wurtzite AlN, neutral missing N atom, 36-atom cell, N-rich
functional: PBE+D3(BJ)
remark: doubtful: it includes the strain energy of another functional's geometry
formation energy: 6.2 eV